{"compound": "ordered In0.5Al0.5P", "space_group": "P-4m2", "system": "Co incorporated on the In sublattice (Co_In), with the pure elements as reservoirs", "method": "r2SCAN with HSE06 band edges", "remark": "not checked against measurements", "defect formation energy E^f for a mid-gap Fermi level [eV]": 1.13, "lowest-formation-energy charge state at midgap [e]": -1}